Cu$_{2}$YO$_{4}$ (space group C2/c), point defect Ni$_{\mathrm{Cu}}$, 1 in 8; HSE12s; net spin moment of the cell 3 μB; largest spin moment on one atom 0.787 μB